| Crystal | Case | Method | Remark | Gibbs energy of the second transition state relative to the separated reactants (H transfer, 25 °C) [kJ/mol] | Gibbs energy of the third transition state relative to the separated reactants (Si-O breaks, 25 °C) [kJ/mol] |
|---|---|---|---|---|---|
| the aqueous cleavage of the Si-O bond of Si(OSiH3)3-OSiH3 (a cluster model of SiO2) by HF with H3O⁺ | 3 further explicit waters, etchant at 1 mol/L, its parts already together, associative path | LC-ωPBE-D3(BJ)/SMD//B3LYP-D4 | this method missed its lab check; in ωB97M-V/SMD it lies below a neighboring minimum, so is no barrier from that side | 68.3 | 62.8 |